Simulation summary

gamma-molybdenum monocarbide, (11-20) surface, 10.2 Å film
functional: rSCAN
computed electronic band gap: 0.0 eV
lab value: bulk MoC (NaCl type, Fm-3m): band gap 0 eV (a metal, no gap)

C1 Pb1 Si1 Te1, neutral tellurium-on-lead antisite defect in a sheet, 36-atom cell
functional: HSE06
remark: doubtful
ionization potential: 3.3 eV

orthorhombic Hf1 La2 O7 Zr1 (Imma, #74)
functional: r2SCAN
vL (polycrystal): 6.508 km s⁻¹
speed of sound (shear waves, polycrystal): 3.632 km s⁻¹
Debye temperature from elastic constants: 496.1 K

monoclinic As1 Ir2 S2 Sb1 (P21, #4), (0 0 1) surface, 17.7 Å film
functional: PBE0@PBE
ionization potential: 5.8 eV